DFT results

Within r2SCAN on HSE06 geometries, substitutional sodium on the aluminum site (Na_Al) in 2H-aluminum nitride (charge +2, spin 1, about C3v symmetry, nucleus: Al with 4 N at 1.86 to 1.89 Å, 1.89 Å from the atom with the most spin, mean of 6 alike) (remark: the ground state is unsure; may be spin-contaminated; the isotropic part lacks core polarization) is found to have a ²⁷Al isotropic hyperfine coupling constant of -14.4 MHz and a b(²⁷Al) = (A_∥ − A_iso)/2 of 0.45 MHz.
C on O's site next to Si on Al's site in alpha-Al2O3 [R-3c] (charge +2, spin 1/2, about C1 symmetry, nucleus: Al with 6 O at 1.83 to 2.01 Å, 2.95 Å from the atom with the most spin) was studied in hybrid DFT (HSE06) (remark: the isotropic part lacks core polarization), where its ²⁷Al isotropic hyperfine coupling constant equals 15.8 MHz and its b(²⁷Al) = (A_∥ − A_iso)/2 equals 1.64 MHz.